Simulation summary

1. MgTi3Fe2Zn (space group Cmmm): r2SCAN ρ 5.42 g cm⁻³, signed distance to the hull of all other phases (positive above) 86 meV per atom, cohesive energy 3.92 eV/atom, D(EF) 0.59 per eV per atom